Crystal, Space group, Case, Theory, EA [eV]
breyite (calcium metasilicate), P-1, "(011) face, O-terminated, with CaO2 beneath, from the bulk band edges", DFT (r2SCAN), 1.63
K3ZnH5 (101), I4/mcm, "terminated by a half-occupied layer of H, with H and K beneath, from the bulk band edges", DFT (r2SCAN), 0.72
Cu2HgSiSe2S2 (100), C2, "terminated by a half-occupied layer of Cu, with Se beneath, from the bulk band edges", hybrid DFT (HSE06), 4.13
HfGe2O6 (110), C2/c, "GeO2-terminated, with O beneath, from the bulk band edges", DFT (r2SCAN), 3.53